Calculated properties

formula & case & theory & remark & log₁₀ of uptake rate on Mo(110) over hydroxylated Si3N4 (lower limit, 150 °C) & log₁₀ of uptake rate on Mo(110) over hydroxylated Si3N4 (lower limit, 250 °C) & log₁₀ of uptake rate on Mo(110) over hydroxylated Si3N4 (lower limit, 350 °C) & upper limit of log10 of the uptake rate on Mo(110) over that on hydroxylated Si3N4 at 150 °C & upper limit of log10 of the uptake rate on Mo(110) over that on hydroxylated Si3N4 at 250 °C & upper limit of log10 of the uptake rate on Mo(110) over that on hydroxylated Si3N4 at 350 °C \\
\hline
bare Mo(110) surface versus the β-Si3N4(0001) surface with 6.0 OH per nm² and 6.0 NH per nm² & initial uptake of bis(ethylbenzene)molybdenum with no inhibitor, precursor at 10 Pa & transition-state theory on optB88-vdW//r²SCAN+rVV10 (no better than guessing on published processes) & r2SCAN+rVV10 missed its lab check on sticking probabilities; first steps on ideal surfaces, not a film's selectivity; the limits are for a further step that takes 1 s or no time; the slab has a lower form; this approach missed its lab check on selectivity; uptake on Mo(110) may be too high; uptake on hydroxylated Si3N4 may be too low & 10.2 & 9.3 & 8.7 & 13.7 & 14.7 & 15.2 \\